First-principles data

In2HfF6 in P-3m1, no. 164 by r2SCAN+rVV10 shifted to the HSE06 gap → threshold energy for direct absorption of 1 per micrometer 4.50 eV, calculated offset of the absorption onset above the band gap 0.61 eV, threshold energy for direct absorption of 10 per micrometer 4.60 eV, coefficient of direct absorption for 589 nm light 0.00 per μm, theoretical maximum power conversion efficiency of a 0.5 μm thick solar cell from direct absorption 0.0 %
K2Na2Sm4Ta2O13 in C2/c, no. 15 by r2SCAN shifted to the HSE06 gap (remark: 4f levels left out) → threshold energy for direct absorption of 1 per micrometer 5.96 eV, calculated offset of the absorption onset above the band gap 0.39 eV, threshold energy for direct absorption of 10 per micrometer 6.25 eV, coefficient of direct absorption for 589 nm light 0.00 per μm, theoretical maximum power conversion efficiency of a 0.5 μm thick solar cell from direct absorption 0.0 %
zavaritskite (bismuthyl fluoride) by r2SCAN shifted to the HSE06 gap → threshold energy for direct absorption of 1 per micrometer 4.63 eV, calculated offset of the absorption onset above the band gap 0.80 eV, threshold energy for direct absorption of 10 per micrometer 5.14 eV, coefficient of direct absorption for 589 nm light 0.00 per μm, theoretical maximum power conversion efficiency of a 0.5 μm thick solar cell from direct absorption 0.0 %
C20H24Cl4N2O4Pd in P-1 by r2SCAN+rVV10 shifted to the HSE06 gap → threshold energy for direct absorption of 1 per micrometer 3.11 eV, calculated offset of the absorption onset above the band gap 0.17 eV, threshold energy for direct absorption of 10 per micrometer 3.47 eV, coefficient of direct absorption for 589 nm light 0.00 per μm, theoretical maximum power conversion efficiency of a 0.5 μm thick solar cell from direct absorption 3.5 %
K3Zn2CoF9 in P-3m1 by r2SCAN+U shifted to the HSE06 gap → threshold energy for direct absorption of 1 per micrometer 6.71 eV, calculated offset of the absorption onset above the band gap 1.64 eV, threshold energy for direct absorption of 10 per micrometer 7.69 eV, coefficient of direct absorption for 589 nm light 0.00 per μm, theoretical maximum power conversion efficiency of a 0.5 μm thick solar cell from direct absorption 0.0 %
C10H20CdN10O10 in P-1, no. 2 by r2SCAN+rVV10 shifted to the HSE06 gap → threshold energy for direct absorption of 1 per micrometer 4.46 eV, calculated offset of the absorption onset above the band gap 0.04 eV, threshold energy for direct absorption of 10 per micrometer 4.61 eV, coefficient of direct absorption for 589 nm light 0.00 per μm, theoretical maximum power conversion efficiency of a 0.5 μm thick solar cell from direct absorption 0.0 %
SmCuO2 in R-3m by r2SCAN shifted to the HSE06 gap (remark: 4f levels left out) → threshold energy for direct absorption of 1 per micrometer 3.89 eV, calculated offset of the absorption onset above the band gap 0.09 eV, threshold energy for direct absorption of 10 per micrometer 4.00 eV, coefficient of direct absorption for 589 nm light 0.00 per μm, theoretical maximum power conversion efficiency of a 0.5 μm thick solar cell from direct absorption 0.1 %
C14H10BrNO2 in Cc, no. 9 by r2SCAN+rVV10 shifted to the HSE06 gap → threshold energy for direct absorption of 1 per micrometer 3.91 eV, calculated offset of the absorption onset above the band gap 0.05 eV, threshold energy for direct absorption of 10 per micrometer 4.82 eV, coefficient of direct absorption for 589 nm light 0.00 per μm, theoretical maximum power conversion efficiency of a 0.5 μm thick solar cell from direct absorption 0.1 %
LiTl3F4 in Pmn21, no. 31 by r2SCAN shifted to the HSE06 gap → threshold energy for direct absorption of 1 per micrometer 3.96 eV, calculated offset of the absorption onset above the band gap 0.34 eV, threshold energy for direct absorption of 10 per micrometer 4.32 eV, coefficient of direct absorption for 589 nm light 0.00 per μm, theoretical maximum power conversion efficiency of a 0.5 μm thick solar cell from direct absorption 0.1 %
calcium metaphosphate in C2/c, no. 15 by r2SCAN shifted to the HSE06 gap → threshold energy for direct absorption of 1 per micrometer 8.20 eV, calculated offset of the absorption onset above the band gap 0.61 eV, threshold energy for direct absorption of 10 per micrometer 9.25 eV, coefficient of direct absorption for 589 nm light 0.00 per μm, theoretical maximum power conversion efficiency of a 0.5 μm thick solar cell from direct absorption 0.0 %
K5BiO5 in C2/c, no. 15 by r2SCAN shifted to the HSE06 gap → threshold energy for direct absorption of 1 per micrometer 3.34 eV, calculated offset of the absorption onset above the band gap 0.30 eV, threshold energy for direct absorption of 10 per micrometer 3.84 eV, coefficient of direct absorption for 589 nm light 0.00 per μm, theoretical maximum power conversion efficiency of a 0.5 μm thick solar cell from direct absorption 1.9 %
hexagonal lithium iodide by r2SCAN shifted to the HSE06 gap with spin–orbit coupling → threshold energy for direct absorption of 1 per micrometer 5.18 eV, calculated offset of the absorption onset above the band gap 0.03 eV, threshold energy for direct absorption of 10 per micrometer 6.11 eV, coefficient of direct absorption for 589 nm light 0.00 per μm, theoretical maximum power conversion efficiency of a 0.5 μm thick solar cell from direct absorption 0.0 %
BaPr2Ti3O10 in Cmcm, no. 63 by r2SCAN shifted to the HSE06 gap (remark: 4f levels left out) → threshold energy for direct absorption of 1 per micrometer 4.23 eV, calculated offset of the absorption onset above the band gap 0.71 eV, threshold energy for direct absorption of 10 per micrometer 4.85 eV, coefficient of direct absorption for 589 nm light 0.00 per μm, theoretical maximum power conversion efficiency of a 0.5 μm thick solar cell from direct absorption 0.1 %
Al3O4F in Cc, no. 9 by r2SCAN shifted to the HSE06 gap → threshold energy for direct absorption of 1 per micrometer 7.58 eV, calculated offset of the absorption onset above the band gap 0.18 eV, threshold energy for direct absorption of 10 per micrometer 8.72 eV, coefficient of direct absorption for 589 nm light 0.00 per μm, theoretical maximum power conversion efficiency of a 0.5 μm thick solar cell from direct absorption 0.0 %
K2LiAlP2 in Ibam, no. 72 by r2SCAN shifted to the HSE06 gap → threshold energy for direct absorption of 1 per micrometer 3.10 eV, calculated offset of the absorption onset above the band gap 0.46 eV, threshold energy for direct absorption of 10 per micrometer 3.35 eV, coefficient of direct absorption for 589 nm light 0.00 per μm, theoretical maximum power conversion efficiency of a 0.5 μm thick solar cell from direct absorption 2.9 %
Cd2ScTaO6 in P21/c, no. 14 by r2SCAN shifted to the HSE06 gap → threshold energy for direct absorption of 1 per micrometer 4.53 eV, calculated offset of the absorption onset above the band gap 0.30 eV, threshold energy for direct absorption of 10 per micrometer 5.24 eV, coefficient of direct absorption for 589 nm light 0.00 per μm, theoretical maximum power conversion efficiency of a 0.5 μm thick solar cell from direct absorption 0.0 %